Compound; Symmetry; Functional; Result
tetragonal W₅Mo₄Cr; P4/mmm, #123; r2SCAN; "unscreened free-carrier plasma energy ħω_p 6.11 eV; lowest of the three principal unscreened plasma energies 5.69 eV; lowest plasmon energy 15.73 eV; solar absorptance αs (opaque) 36 %; visible light transmission (VLT) through a 10 nm film 17 %; bandwidth of hyperbolic dispersion 0.00 eV"
tetragonal Hf₂WPd; P4/mmm, #123; r2SCAN; ρλ product along the least favorable axis 17.4 ×10⁻¹⁶ Ω m²
CaLaCuSeS2; Cmcm; r2SCAN; "mh* along a 0.73 m_0; effective hole mass along the crystallographic c axis 2.2 m_0; mh* (∥ b) 15 m_0"
Sc3ZnGa; Cmcm; r2SCAN; number of interstitial electrons per formula unit 0.25
SrSnTa2O7; I-4m2; r2SCAN; "5s-projected electron count per Sn site in the occupied bands 1.8; VBM-referenced center of mass of the occupied Sn 5s partial DOS -4.88 eV; 5p-projected electron count per Sn site in the occupied bands 0.9; VBM-referenced center of mass of the occupied Sn 5p partial DOS -4.92 eV; 5d-projected electron count per Ta site in the occupied bands 2.3; VBM-referenced center of mass of the occupied Ta 5d partial DOS -5.76 eV"
tetragonal AgAuIn; I4mm, #107; r2SCAN; "average Bader charge of Ag -0.02 e; average Bader charge of Au -0.63 e; average Bader charge of In 0.65 e"
Rb4OSe; Fddd; r2SCAN+rVV10; "effective electron mass in the a direction 0.33 m_0; me*[001] 0.33 m_0; b-axis electron effective mass 0.36 m_0"
trigonal YbCd(OH)₂Br₂; P3m1, #156; r2SCAN+rVV10; "bandwidth of hyperbolic dispersion 0.00 eV; mean imaginary part of the interband dielectric function from 800 to 2500 nm 1.8"